m-HfO<sub>2</sub>, La–F defect pair (La<sub>Hf</sub>–F<sub>O</sub>), charge -1, spin 1/2, on the O site with 3 Hf at a mean 2.08 Å, about C1 symmetry, nucleus: Hf with 6 O at 2.07 to 2.28 Å and 1 F at 2.12 Å, with the most spin / PBEsol on HSE06 geometries (remark: this charge is never the stable one) / Voronoi atomic spin population ρ 0.234 electrons
monoclinic ZrO2 (P21/c), Ga on Zr's site next to Si on Zr's site, charge 0, spin 1/2, about C1 symmetry, nucleus: Si with 4 O at 1.64 to 1.66 Å, part of the defect, 2.88 Å from the atom with the most spin / PBEsol on HSE06 geometries (remark: a lower, rearranged state exists) / Voronoi atomic spin population ρ -0.003 electrons
diamond cubic Si, Bi–vacancy pair (E center) (V<sub>Si</sub>–Bi<sub>Si</sub>), charge +1, spin 1, about Cs symmetry, nucleus: Si with 3 Si at 2.34 to 2.37 Å and 1 Bi at 2.77 Å, 4.52 Å from the atom with the most spin / DD-PBE0 on HSE06 geometries (remark: the ground state is unsure) / Voronoi atomic spin population ρ 0.033 electrons
wurtzite GaN, In–F defect pair (In<sub>Ga</sub>–F<sub>N</sub>), charge +1, spin 1/2, about Cs symmetry, nucleus: F with 3 Ga at 2.06 to 2.10 Å, part of the defect, 2.56 Å from the atom with the most spin / HSE06 (remark: this charge is never the stable one) / Voronoi atomic spin population ρ 0.141 electrons / s contribution to the site's PAW-sphere spin magnetisation 0.016 electrons / p-projected spin magnetization within the atom's PAW sphere 0.040 electrons
ordered Hf<sub>0.5</sub>Zr<sub>0.5</sub>O<sub>2</sub> (No. 7), Si–C defect pair (Si<sub>Hf</sub>–C<sub>O</sub>), polar orthorhombic phase, Hf and Zr in alternate (001) planes, charge -1, spin 1/2, on the O site with 2 Hf and 2 Zr at a mean 2.19 Å, about C1 symmetry, nucleus: Hf with 6 O at 2.04 to 2.36 Å and 1 C at 2.35 Å, 2.35 Å from the atom with the most spin / DD-PBE0 on HSE06 geometries (remark: this charge is never the stable one) / Voronoi atomic spin population ρ 0.040 electrons
cubic AsGa, Ga–Ga defect pair (Ga<sub>As</sub>–Ga<sub>As</sub>), charge +1, spin 1/2, about Cs symmetry, nucleus: Ga with 5 Ga at 2.38 to 2.91 Å, part of the defect, 2.91 Å from the atom with the most spin / HSE06 (remark: the ground state is unsure) / Voronoi atomic spin population ρ -0.012 electrons / p-projected spin magnetization within the atom's PAW sphere -0.012 electrons
wurtzite AlN (P63mc), Ta on Al's site, charge 0, spin 1, about C3v symmetry, nucleus: Ta with 5 N at 2.04 to 2.65 Å, part of the defect and with the most spin / HSE06 / Voronoi atomic spin population ρ 1.296 electrons / s contribution to the site's PAW-sphere spin magnetisation 0.181 electrons / p-projected spin magnetization within the atom's PAW sphere -0.001 electrons / d-orbital spin population in the atom's PAW sphere 1.185 electrons / f-projected spin magnetization within the atom's PAW sphere 0.002 electrons
zinc-blende Si<sub>0.5</sub>Ge<sub>0.5</sub>, Re substitutional on Si (Re<sub>Si</sub>), an ordered alloy, charge 0, spin 1/2, about D2d symmetry, nucleus: Re with 4 Ge at 2.42 to 2.43 Å, part of the defect and with the most spin / HSE06 / Voronoi atomic spin population ρ 0.947 electrons / s contribution to the site's PAW-sphere spin magnetisation 0.015 electrons / d-orbital spin population in the atom's PAW sphere 0.837 electrons
α-quartz O<sub>2</sub>Si (No. 154), Te substitutional on O (Te<sub>O</sub>), charge +1, spin 1/2, about C1 symmetry, nucleus: Si with 3 O at 1.59 to 1.60 Å and 1 Te at 2.47 Å, 2.47 Å from the atom with the most spin, mean of 2 alike / PBEsol on HSE06 geometries / Voronoi atomic spin population ρ 0.005 electrons
zinc-blende CSi, Ir substitutional on Si (Ir<sub>Si</sub>), 3C polytype, charge 0, spin 1/2, about Cs symmetry, nucleus: Ir with 4 C at 1.99 to 2.00 Å, part of the defect and with the most spin / r2SCAN on HSE06 geometries (remark: probably depends on the cell's size) / Voronoi atomic spin population ρ 0.183 electrons
zinc-blende GaP (F-43m), Te on P's site next to interstitial H, charge +1, spin 1/2, about Cs symmetry, nucleus: Te with 4 Ga at 2.62 to 2.66 Å and 1 H at 2.64 Å, part of the defect, 5.98 Å from the atom with the most spin / DD-PBE0 on HSE06 geometries (remark: this charge is never the stable one) / Voronoi atomic spin population ρ 0.007 electrons
α-Al<sub>2</sub>O<sub>3</sub> (No. 167), Ta interstitial (Ta<sub>i</sub>), charge +2, spin 1/2, about Ci symmetry, nucleus: Al with 6 O at 1.80 to 2.00 Å, 2.91 Å from the atom with the most spin, mean of 2 alike / DD-PBE0 on HSE06 geometries (remark: this charge is never the stable one) / Voronoi atomic spin population ρ 0.003 electrons
rutile SnO2 (P42/mnm), In on Sn's site, charge +1, spin 1, about C2v symmetry, nucleus: Sn with 6 O at 2.06 to 2.07 Å, 3.73 Å from the atom with the most spin, mean of 2 alike / PBEsol on HSE06 geometries (remark: not a gapped ground state in this method) / Voronoi atomic spin population ρ -0.001 electrons
O<sub>4</sub>SiZr (No. 141), H–vacancy defect pair (H<sub>i</sub>–V<sub>O</sub>), charge 0, spin 1/2, about Cs symmetry, nucleus: Si with 4 O at 1.63 Å, 3.62 Å from the atom with the most spin / r2SCAN on HSE06 geometries (remark: this charge is never the stable one) / Voronoi atomic spin population ρ 0.007 electrons
rutile O<sub>2</sub>Ti, Ru substitutional on Ti (Ru<sub>Ti</sub>), charge 0, spin 1, about D2h symmetry, nucleus: Ru with 6 O at 1.94 to 2.00 Å, part of the defect and with the most spin / DD-PBE0 on HSE06 geometries / Voronoi atomic spin population ρ 1.440 electrons
cubic O<sub>3</sub>Y<sub>2</sub>, Al substitutional on Y (Al<sub>Y</sub>), charge +1, spin 1/2, on the Y site with 6 O at a mean 2.28 Å, about C1 symmetry, nucleus: Y with 6 O at 2.23 to 2.40 Å, 2.34 Å from the atom with the most spin / PBEsol on HSE06 geometries / Voronoi atomic spin population ρ -0.005 electrons